Calculated properties

C₁₁H₈Cl₂N₂OS (P1̄); r²SCAN+rVV10; conduction-band effective mass 8.10 m₀
Tl₂ErYSe₄ (P2/m); r²SCAN+rVV10; conduction-band effective mass 0.93 m₀
KLuCr2O8 (P-3m1); DFT (r2SCAN); conduction-band effective mass 2.60 m₀
PdNpBr₆ (C2/m); r²SCAN+rVV10; conduction-band effective mass 2.40 m₀
Ca2MgTeO6 (C2/m); DFT (r2SCAN); conduction-band effective mass 0.56 m₀
C₁₃H₂₂O₂ (Cc); r²SCAN+rVV10; conduction-band effective mass 7.40 m₀
Mg2ZnS3 (Cc); DFT (r2SCAN); conduction-band effective mass 0.27 m₀
Sr₂Pb₂HoCu₃O₈ (P4/mmm); DFT (r2SCAN); conduction-band effective mass 0.94 m₀
C₁₄H₁₁CrNO₂ (P1̄); r²SCAN+rVV10; conduction-band effective mass 11.00 m₀
Cs₂NaMnF₆ (I4/mmm); r²SCAN+U; conduction-band effective mass 6.40 m₀
Na₃TlPa₂Se₆ (C2/m); r²SCAN+rVV10; conduction-band effective mass 6.70 m₀
Ba₂GdNpO₆ (Fm3̄m); DFT (r2SCAN); conduction-band effective mass 24.00 m₀
Tl₃PmEr₂Se₆ (C2/m); r²SCAN+rVV10; conduction-band effective mass 0.74 m₀
La2V2N5 (P1); DFT (r2SCAN); conduction-band effective mass 2.50 m₀
Al₁₉CrO₃₀ (P1); r²SCAN+U; conduction-band effective mass 20.00 m₀
Bi₆TeO₁₂ (R3̄); DFT (r2SCAN); conduction-band effective mass 1.10 m₀
C8H24N4P4 (I41/a); r²SCAN+rVV10; conduction-band effective mass 0.65 m₀
SrRh₂(P₂O₇)₂ (P1̄); DFT (r2SCAN); conduction-band effective mass 1.50 m₀
PbS₃ (P2₁/m); r²SCAN+rVV10; conduction-band effective mass 0.27 m₀
ordered LiSr₀.₅Ca₀.₅Br₃ (R3); r²SCAN+rVV10; conduction-band effective mass 0.36 m₀
C₁₆H₁₃NO₄S (P1̄); r²SCAN+rVV10; conduction-band effective mass 3.90 m₀
BiMnNbO₅ (P1̄); r²SCAN+U; conduction-band effective mass 2.50 m₀
dicalcium ruthenate (Ca₂RuO₄) (Pbca); DFT (r2SCAN); conduction-band effective mass 5.80 m₀
barium bismuth tantalate (BaBi₂Ta₂O₉) (I4/mmm); DFT (r2SCAN); conduction-band effective mass 0.50 m₀
CaHPO₃·H₂O (P2₁/c); r²SCAN+rVV10; conduction-band effective mass 1.90 m₀
La₄PtN₂Te₂ (C2/m); r²SCAN+rVV10; conduction-band effective mass 0.89 m₀
Cs2HoLuS4 (P-3m1); r²SCAN+rVV10; conduction-band effective mass 0.48 m₀
C9H14Br5Cu2N (P-1); r²SCAN+rVV10; conduction-band effective mass 17.00 m₀
C₁₆H₁₆BrNO₄ (Cc); r²SCAN+rVV10; conduction-band effective mass 14.00 m₀
ordered ZnI₀.₅Cl₁.₅ (Pmm2); r²SCAN+rVV10; conduction-band effective mass 0.37 m₀
K₃Ni₂SbO₆ (C2/m); r²SCAN+U; conduction-band effective mass 0.43 m₀
C₁₄H₁₈BrNO₃ (P1̄); r²SCAN+rVV10; conduction-band effective mass 13.00 m₀